First-principles data

1. Li8SnO6 in R-3: PBEsol (remark: doubtful) directional harmonic mean hole mass ⟨1/m_h*⟩⁻¹ 1.936 mₑ
2. K2NiF4-type SnBa2O4, ε = +1.6% along [001], all other strain components zero: optB88-vdW (remark: doubtful) directional harmonic mean hole mass ⟨1/m_h*⟩⁻¹ 1.373 mₑ
3. YKO2 in No. 166: PBEsol directional harmonic mean hole mass ⟨1/m_h*⟩⁻¹ 1.029 mₑ, G_VRH 54.04 GPa, VRH-averaged elastic modulus E 134.6 GPa, elastic stiffness c11 203.0 GPa, elastic stiffness c12 56.26 GPa
4. B3 AlP, under 8 GPa: WC directional harmonic mean hole mass ⟨1/m_h*⟩⁻¹ 0.362 mₑ